Calculations on the transition state in the aqueous cleavage of the Ge-Ge bond of GeH2(GeH3)-GeH3 (a cluster model of germanium) by water (1 further explicit water, in pure water, direct path with no adduct; at this point: Ge-O forms, Ge-Ge breaks and H transfer) with ωB97M-V/SMD//B3LYP-D4 yield a WBI of the Ge–Ge bond to the leaving group of 0.39, a charge of the central Ge in Knizia's intrinsic atomic orbital scheme of 0.54 e, an IAO atomic charge on the departing Ge atom of -0.24 e and a WBI of the forming Ge–O bond of 0.45.

With ωB97M-V/SMD//B3LYP-D4, we obtain for the first transition state in the aqueous cleavage of the Ge-Ge bond of GeH2(OH)-GeH3 (a cluster model of germanium) by water (helped by H3PO4) (3 further explicit waters, etchant at 1 mol/L, direct path with no adduct; at this point: Ge-O forms, Ge-Ge breaks and H transfer) a WBI of the Ge–Ge bond to the leaving group of 0.18, a charge of the central Ge in Knizia's intrinsic atomic orbital scheme of 1.11 e, an IAO atomic charge on the departing Ge atom of -0.37 e and a WBI of the forming Ge–O bond of 0.69.

With ωB97M-V/SMD//B3LYP-D4, we obtain for the second transition state in the aqueous oxidation of the Ge-Ge bond of Ge(OH)2F-GeH3 (a cluster model of germanium) by H2O2 (3 further explicit waters, etchant at 1 mol/L, multistep oxidation; at this point: Ge-O forms, Ge-Ge breaks, O-O breaks and H transfer) a WBI of the Ge–Ge bond to the leaving group of 0.66, a charge of the central Ge in Knizia's intrinsic atomic orbital scheme of 1.46 e and an IAO atomic charge on the departing Ge atom of 0.34 e.

With ωB97M-V/SMD//B3LYP-D4, we obtain for the third transition state in the aqueous cleavage of the Ge-Ge bond of Ge(OH)-Ge at a corner of a ten-atom cage cut from germanium and capped with H, as on a (111) face (a cluster model of germanium) by HF2⁻ (3 further explicit waters, etchant at 1 mol/L, associative path; at this point: 2 H transfers) a WBI of the Ge–Ge bond to the leaving group of 0.05, a charge of the central Ge in Knizia's intrinsic atomic orbital scheme of 0.90 e and an IAO atomic charge on the departing Ge atom of -0.31 e.

With ωB97M-V/SMD//B3LYP-D4, we obtain for the transition state in the aqueous cleavage of the Ge-Ge bond of GeH2(GeH3)-GeH3 (a cluster model of germanium) by HF (4 further explicit waters, etchant at 1 mol/L, direct path with no adduct; at this point: Ge-F forms, Ge-Ge breaks and 4 H transfers) (remark: a structure keeps a stray imaginary mode) a WBI of the Ge–Ge bond to the leaving group of 0.08, a charge of the central Ge in Knizia's intrinsic atomic orbital scheme of 0.69 e, an IAO atomic charge on the departing Ge atom of -0.16 e and a WBI of the forming Ge–F bond of 0.53.

Calculations on the intermediate in the aqueous oxidation of the Ge-Ge bond of Ge(GeH3)2(OH)-GeH3 (a cluster model of germanium) by H2O2 with F⁻ (3 further explicit waters, etchant at 1 mol/L, its parts already together, multistep oxidation; at this point: adduct) with ωB97M-V/SMD//B3LYP-D4 yield a WBI of the Ge–Ge bond to the leaving group of 0.95, a charge of the central Ge in Knizia's intrinsic atomic orbital scheme of 0.46 e and an IAO atomic charge on the departing Ge atom of 0.26 e.

With ωB97M-V/SMD//B3LYP-D4, we obtain for the first intermediate in the aqueous oxidation of the Ge-Ge bond of GeH(OH)2-GeH3 (a cluster model of germanium) by H2O2 with HF (3 further explicit waters, etchant at 1 mol/L, its parts already together, multistep oxidation; at this point: adduct) a WBI of the Ge–Ge bond to the leaving group of 0.95, a charge of the central Ge in Knizia's intrinsic atomic orbital scheme of 0.98 e and an IAO atomic charge on the departing Ge atom of 0.31 e.